Calculated properties

Task: estimate the evGW0 from r2SCAN result for Ba3V6O17(O2) (space group P1).
Answer: minimum vertical QP gap in eigenvalue-only self-consistent GW with fixed W (evGW0) 4.70 eV

Q: What does evGW0 from r2SCAN give for Sr4SiTeSe (space group I2_12_12_1)?
A: The minimum vertical QP gap in eigenvalue-only self-consistent GW with fixed W (evGW0) is 1.74 eV.